First-principles data

Formula  Symmetry  Case  Functional  Remark  Result
Mg_4 supported on non-terminated Ge(100) with a p(2×2) buckled-dimer structure  -  unreacted with the surface  PBEsol  the same calculation in r2SCAN+rVV10 missed its lab check; an atom lies within the surface; may include a change of the surface itself; the flat form isn't level  energy of the heaped or upright form relative to the flat-lying form 0.98 eV
antiferrodistortive STO  -  substitutional nickel impurity at the titanium site, charge -1, spin 1/2, about C1 symmetry, nucleus: Ti with 6 O at 1.84 to 2.04 Å, 3.88 Å from the atom with the most spin, mean of 2 alike  r2SCAN on HSE06 geometries  some of the distortion may be the host's own  atomic spin population (Voronoi partitioning) 0.018 electrons
β-phase ZrF$_4$(100) with a single added ZrF$_4$ unit  -  ligand transfer F* + AlCl3 → Cl* + AlFCl2, which hands Cl to the added Zr atom (originally bonded to 6 F), 1.54 nm² cell  r2SCAN+rVV10  not checked against measurements  adsorption energy E$_{ads}$ prior to reaction, with negative values for exothermic adsorption -1.99 eV; ΔE$_{rxn}$ (separated reactants → separated products) 0.08 eV; reaction energy before product desorption, relative to the separated reactants -1.38 eV; product desorption energy 1.46 eV
amorphous In-Zn oxide (In:Zn = 1:2)  -  In atom (bonded to 4 O; to 6 O without the defect; 2.81 Å from the defect) at interstitial H (charge -1; as H on metal; nearest metals Zn at 1.7 Å, In at 2.0 Å, Zn at 2.7 Å, In at 2.8 Å and Zn at 2.9 Å)  r²SCAN  such values missed their lab check, which had only other elements; a learned potential made the glass; usually not the lowest form at this charge; includes a lasting rearrangement of the glass  QCC C_Q for In-115 -420 MHz; η (EFG) 0.45
amorphous Ga-Zn-O with Ga:Zn = 2:1  -  O atom (bonded to 3 Ga; 3.71 Å from the defect) at interstitial H (charge -1; as H on metal; nearest metals Ga at 1.7 Å, Ga at 1.8 Å, Zn at 2.7 Å, Zn at 3.0 Å and Ga at 3.1 Å)  HSE06 on r2SCAN geometries  such values missed their lab check; a learned potential made the glass; usually not the lowest form at this charge  C_Q (e²qQ/h) of ¹⁷O 5.33 MHz
(In, Ta) co-doped SrHfO$_3$ perovskite (1 In and 1 Ta on Hf sites per 8 f.u.)  -  lowest arrangement found, stress-free, space group P-1, pseudocubic axes a ≤ b ≤ c  LDA  the same calculation in PBEsol on the r2SCAN+rVV10 structure missed its lab check  aa component of the electronic dielectric tensor 4.47; ε^∞_bb 4.51; cc component of the high-frequency dielectric tensor ε$_∞$ 4.49
protonolysis reaction RhF$_6$(g) + CH$_3$CH$_2$OH(g) → Rh(CH$_3$CH$_2$O)F$_5$(g) + HF(g)  -  -  ωB97X-D3(BJ)  spin-contaminated  transition-state entropy at 298 K and 1 bar (relative to the separated reactants, doublet path, step 2 of 2) -125.8 J/(mol K); zero-point contribution to the transition-state enthalpy (relative to the separated reactants, doublet path, step 2 of 2) -9.4 kJ/mol
monoclinic zirconium dioxide  -  complex formed by a substitutional niobium impurity at the zirconium site and a substitutional strontium impurity at the zirconium site, charge -2, spin 1/2, about C1 symmetry, nucleus: Zr with 7 O at 2.06 to 2.27 Å, 3.41 Å from the atom with the most spin  PBEsol on HSE06 geometries  -  atomic spin population (Voronoi partitioning) 0.014 electrons
MgO  Fm-3m  N on O's site next to Na on Mg's site, charge -1, spin 1/2, about C4v symmetry, nucleus: Mg with 5 O at 2.09 to 2.14 Å and 1 N at 2.12 Å, 2.12 Å from the atom with the most spin, mean of 4 alike  HSE06  the isotropic part lacks core polarization  principal value of A(²⁵Mg) with the lowest magnitude 3.11 MHz; magnesium-25 hyperfine interaction along the principal axis of second-strongest coupling 3.67 MHz; largest-magnitude ²⁵Mg A-tensor eigenvalue 3.77 MHz
Cl-doped 2H-MoSe$_2$ (P63/mmc) with 2.08% of Se sites substituted (6.7×10²⁰ cm⁻³)  -  bulk layered crystal, periodic array of neutral dopants, at the undoped r2SCAN+rVV10 lattice, site symmetry 3m, no spin-orbit coupling  LAK on r2SCAN+rVV10 geometries  not checked against measurements; another form is close in energy, and other methods may prefer it; its carriers are neither clearly free nor bound  host-core-aligned shift of the valence band maximum (VBM) with doping -0.023 eV; spectral weight retained by the valence band edge 99 %; VBM weight on Cl 0.2 %; minority-minus-majority spin splitting of the valence band maximum (VBM) 0.040 eV
gallium arsenide  -  complex formed by a gallium-on-arsenic antisite defect and a substitutional tellurium impurity at the arsenic site, in its lowest form at each charge  r²SCAN  the spin is unsure  V$_{rel}$ (q = +1, E$_F$ = VBM) 18.8 Å^3; trace of the relaxation volume tensor for q = +1, E$_F$ at the CBM 36.5 Å^3; lowest (most negative or least positive) strain derivative of the formation energy among defect orientations, (001) biaxial tension, charge state +1, Fermi level at the valence band maximum -115 meV/%; (dE_f/dε_∥)_max over orientations, (001) biaxial strain, tension positive, q = +1, E$_F$ = E$_{VBM}$ -63 meV/%; dE_f/dε for uniaxial stress ∥ [110] (ε > 0 in tension, q = +1, E$_F$ = E$_{VBM}$, min. over orientations) -82 meV/%; maximum strain derivative of the defect formation energy over orientations, uniaxial tension along [110], charge state +1, Fermi level at the VBM 22 meV/%
hafnium on the silicon site near the HfO$_2$/silicon(001) interface  -  2.7 Å into the Si from interface 2, the lower (001) face of Si against HfO2, at a site bonded to 4 Si  HSE06  one site in one model; includes a wider rearrangement of the stack; not converged with the cell's size; its depth differs with its charge  defect effective U parameter centered on charge state +1 0.14 eV
hydroxylated w-ZnO(0001) with a bridging OH coverage of 5.6 nm⁻²  -  N atom (in C8H24N4Ta; bonded to 2 C and Ta; N-C 1.45 Å, N-Ta 2.03 Å) of the adsorbed product of the step O-H* + Ta(NMe2)5 → O-Ta(NMe2)4* + HNMe2, coverage 0.92 per nm²  r2SCAN ΔSCF on r2SCAN+rVV10 geometries  not checked against measurements; the slab has an unscreened polarization field; the product may have lower forms  core-level N 1s binding-energy shift relative to N bonded to 2 C and Ta in gaseous Ta(NMe2)5, a mean over 5 such atoms -2.19 eV; ground-state (initial-state) contribution to the N 1s binding-energy shift relative to N bonded to 2 C and Ta in gaseous Ta(NMe2)5, averaged over 5 such atoms -1.27 eV; final-state component of the N 1s XPS shift relative to N with 2 C and Ta neighbors in gaseous pentakis(dimethylamido)tantalum, a mean over 5 such atoms -0.92 eV
Si vacancy with added H near the interface of SiO2 on Si0.75Ge0.25(001) strained to Si  -  0.9 Å into the Si0.75Ge0.25 from interface 1  HSE06  one site in one model; the passivant doesn't stay bonded at the defect; the defect moves or rebonds away from this site  net spin moment of the cell at charge +1 0.00 μ_B; closest-neighbor bond length of the H atom, to Si, charge state +1 1.493 Å; atomic charge of H in the intrinsic atomic orbital basis, charge state +1 -0.09 e
one Si atom on free-standing graphene with a four-atom hole (one C and its three neighbours)  -  at the transition state for passing through  HSE06-D3(BJ) on r2SCAN+rVV10 geometries  bonds of the sheet break open; the spin state depends on the k-mesh  total magnetic moment μ$_{tot}$ (spin contribution) 1 μ_B
reaction Ir(Cp)* + O* → Ir* + cyclo[CH(O)CHCHCHCH]* on Ir(100)  -  -  rev-vdW-DF2  this method missed its lab check; the saddle is only one stage's, and another may be higher; DFT didn't follow the whole path; the saddle is mainly another motion than the bond's breaking  activation barrier with respect to the separately adsorbed reactants 1.89 eV
α-cristobalite SiO$_2$(101) with a single-silanol density of 4.9 nm⁻²  -  gain peak (mostly the O-H stretch of OH bonded to Hf and Si) in the infrared difference spectrum (after less before, reacting groups only, field normal to the surface, 20 cm-1 line width) of the step O-H* + Hf(OEt)4 → O-Hf(OEt)3* + EtOH, 1.6 nm² cell  r2SCAN+rVV10  such values missed their lab check in r2SCAN+rVV10; the product may have lower forms  harmonic normal-mode frequency 3679 1/cm
non-crystalline In–Ga–Zn oxide with [In]:[Ga]:[Zn] = 3:1:1  -  H atom (neighbours Zn at 1.63 Å (which has 3 O), Ga at 1.79 Å (4 O); nearest O at 2.47 and 2.49 Å) at interstitial H (charge -1; as H on metal; nearest metals Zn at 1.6 Å, Ga at 1.8 Å, In at 3.1 Å, In at 3.3 Å and In at 3.3 Å)  r²SCAN  such values missed their lab check, which had only other elements; a learned potential made the glass; usually not the lowest form at this charge  C_Q (e²qQ/h) of ²H 0.066 MHz; η (EFG) 0.32
gaseous RhCl(OH)  -  name: chloro(hydroxo)rhodium  G0W0@ωB97X-D3(BJ)//ωB97X-D3(BJ)  not checked against measurements  E$_B$ of occupied level 7 (numbered from the HOMO, degenerate levels grouped) 12.1 eV; E$_B$ of occupied level 8 (numbered from the HOMO, degenerate levels grouped) 12.2 eV; E$_B$ of occupied level 9 (numbered from the HOMO, degenerate levels grouped) 12.3 eV; E$_B$ of occupied level 10 (numbered from the HOMO, degenerate levels grouped) 13.3 eV; E$_B$ of occupied level 11 (numbered from the HOMO, degenerate levels grouped) 13.4 eV; E$_B$ of occupied level 12 (numbered from the HOMO, degenerate levels grouped) 14.2 eV
Mg diffusion along the Σ19 (331)[1-10] symmetric tilt grain boundary in fcc Al  -  -  RPBE  the same calculation in r2SCAN missed its lab check; may depend on the cell's width  activation energy difference relative to bulk diffusion, along the easiest direction -0.25 eV; segregation-corrected activation energy difference, Q$_{gb}$ + E$_{seg}$ − Q$_{bulk}$ (easiest direction) -0.48 eV
A-lanthana  -  complex formed by a substitutional germanium impurity at the lanthanum site and an oxygen-site vacancy, charge +1, on the O site with 4 La at 2.37 to 2.45 Å, atom: Ge with 3 O at 1.90 to 1.92 Å, part of the defect  r2SCAN ΔSCF  such values missed their lab check  Ge 2p BE shift referenced to the germanium-on-lanthanum defect with charge +1 -1.05 eV; initial-state contribution to the Ge 2p core-level shift relative to substitutional Ge on the La site in charge state +1 -0.77 eV; final-state screening term in ΔE$_B$(Ge 2p) relative to Ge_La(q = +1) -0.28 eV
Cd-doped wurtzite ZnO with Cd on 8.33% of cation sites  -  (0001) film at +2% biaxial strain, one quasi-random Zn44Cd4O48 cell  PBEsol  not checked against measurements; the gap is narrow, which makes responses unsure  static dielectric constant perpendicular to c at fixed strain 11.01; static dielectric tensor component ε$_{33}$ at fixed strain 11.89
TS3 structure on the Zr–O cleavage pathway of Zr(OH)$_3$-OZr(OH)$_3$ (a molecular model of ZrO$_2$) reacting with H$_2$SO$_4$ in water  -  3 further explicit waters, etchant at 1 mol/L, its parts already together, a path on which the metal first binds the new group; at this point: H transfer  ωB97M-V/SMD//B3LYP-D4  -  Wiberg bond order (WBO) of the zirconium–oxygen bond to the leaving group 0.28; net atomic charge of the zirconium centre from intrinsic atomic orbitals 1.72 e; IAO charge on the leaving O -0.77 e
amorphous InGaZnO4 (cooled at 270 K/ps)  -  Zn atom (neighbours O at 1.80, 1.92 and 2.01 Å; nearest metal Ga at 3.08 Å; 2.19 Å from the defect) at an O vacancy with one H 3.7 Å away (charge 0; as H on metal; the missing O was bonded to 2 In and 1 Ga; the metals nearest to the vacant site are In at 2.0 Å, Zn at 2.2 Å, Zn at 2.6 Å, Zn at 2.7 Å and Ga at 2.9 Å)  LAK on r2SCAN geometries  not checked against measurements; a learned potential made the glass; it may ionize in a larger cell; the isotropic part lacks core polarization  isotropic value of the ⁶⁷Zn hyperfine A tensor -6.8 MHz; smallest-magnitude principal component of the zinc-67 hyperfine interaction -3.2 MHz; intermediate-magnitude principal value of the ⁶⁷Zn hyperfine tensor -7.4 MHz; principal ⁶⁷Zn hyperfine coupling constant of largest magnitude -9.7 MHz